rVV10 predicts that a neutral Te vacancy (site 2 of 6) in Mo2SeTe3 [P3m1] (36-atom cell, from the pure elements) has a formation energy of 1.84 eV.

optB88-vdW gives a sheet of β-vanadium(V) oxide (1 layer thick) a calculated band gap of 1.59 eV. As measured, V2O5 (Pmmn) has a band gap of 2.17 eV (n-type, bulk oxide).

PBE gives Pd_Te (q = 0) in PdTe2 (palladium ditelluride) [Pa-3] (supercell of 24 atoms, under tellurium-rich conditions) (remark: doubtful) a formation energy of 2.22 eV.

LDA (VWN) gives a (010) film of TiSi (titanium monosilicide) (roughly 13 Å in thickness, outermost Ti sites occupied by Hf) a density of electronic states g(E) within roughly 0.2 eV on either side of the Fermi level of 0.627 states/eV per atom.

PBE+D4 gives beta-cristobalite silica (1 1 0) [I-42d] (t_film = 7.1 Å) an ionization energy of 8.33 eV. Experimentally, SiO2 (amorphous) has an ionisation energy of 9.4 eV.

MACE-MPA-0 (machine-learned potential) gives CsK2Na [P4/mmm] an elastic stiffness constant C44 of 1.54 GPa, a largest normal-mode wavenumber at the simulation cell's Brillouin-zone center of 76.77 cm-1 and a formation energy referenced to the P4/mmm phases of CsK3 and CsNa3 of 6.244 meV atom⁻¹.

PBEsol gives Mo2 W1 (10-10) [P-3m1] (t_film = 7.7 Å) a mean NN distance of 2.574 Å, a film thickness (nucleus to nucleus) of 6.082 Å and a minimum nearest-neighbour distance of 2.536 Å.

PBE predicts that V_O (q = 0) in spinel zinc rhodium oxide (56-atom simulation cell, with respect to the elemental phases) has a formation energy of 2.71 eV.

PBEsol+SOC predicts that B3 magnesium telluride (1 1 0) (t_film = 9.2 Å) has an ionization energy of 5.69 eV.

PBEsol gives Ga_Si in Ge4 Si1 Sn3 [P-43m] (1/4 substitution) (remark: doubtful) a density of electronic states g(E) within roughly 0.4 eV on either side of the Fermi level of 0.123 states/eV per atom.

r2SCAN predicts that V_Li (q = 0) in Ag1 Ba1 Ge1 Li1 Se4 [I-4] (32-atom supercell) has a calculated maximum gap around the Fermi energy of 1.145 eV and a calculated ε(lowest unoccupied) − ε(highest occupied) of 0.000 eV.

LDA predicts that Pt1 Ru3 (1 0 0) [Imm2] (t_film = 6.8 Å) has a density of electronic states g(E) within roughly 0.2 eV on either side of the Fermi level of 1.302 states/eV per atom.

PBE predicts that Al_Zn (site 2 of 2) in P2 S8 Zn3 [P-4n2] (1/6 substitution) has a substitution energy of 0.80 eV.

WC gives Ge1 Sb1 Zr1 (1 0 0) [P4/nmm] (t_film = 9.5 Å) (remark: doubtful) a density of electronic states g(E) within roughly 0.2 eV on either side of the Fermi level of 0.575 states/eV per atom.

MACE-MPA-0+D3(BJ) (machine-learned potential) predicts that Ga6As2Sb3P [Cm] has a B_0 of 65 GPa.

HSE06@PBE gives N_O (site 2 of 6) in Ga4 O10 Si1 Sn1 [Amm2] (3.33% N doping) (remark: doubtful) a calculated maximum gap around the Fermi energy of 2.523 eV.

PBEsol gives a (111) film of Ag3In (about 10 Å thick, with Au for the outermost In) (remark: doubtful) a density of electronic states g(E) within roughly 0.2 eV on either side of the Fermi level of 0.421 states/eV per atom.

PBE gives W_Ti (q = 0) (site 4 of 4) in Ge6 Ti9 W1 [Amm2] (32-atom simulation cell, with respect to the elemental phases) a formation energy of 1.50 eV.

LDA gives Al2 Ga1 Pt1 Ru2 (1 0 0) [Cmmm] (t_film = 10.6 Å) (remark: doubtful: it includes the strain energy of another functional's geometry) a surface energy per unit area of 2.47 J m⁻².

PBE+D3(BJ) predicts that Te_S (q = 0) (site 3 of 3) in Nb2 S3 Te1 [P3m1] (24-atom supercell) has a density of electronic states g(E) within roughly 0.4 eV on either side of the Fermi level of 0.710 states/eV per atom.

PBEsol gives a (11-20) film of Cd1 S2 Zn1 (film thickness ~8 Å, plane indexed on the ordered lattice, O replacing the outermost S atoms) an E_vac − E_CBM of 4.12 eV.

LDA gives S3 Se5 W4 [P3m1] a calculated maximum gap around the Fermi energy of 0.678 eV and a calculated ε(lowest unoccupied) − ε(highest occupied) of 0.678 eV.

PBE gives Cu_Ru (site 2 of 2) in Nb1 Ru3 [P4/mmm] (doped with 16.7% copper and biaxially strained by -1.6% in the (001) plane) a density of electronic states g(E) within roughly 0.4 eV on either side of the Fermi level of 0.977 states/eV per atom.

rev-vdW-DF2 gives a sheet of PbBr2 (lead(II) bromide) [Pnma] (2L) an E_vac − E_CBM of 4.49 eV.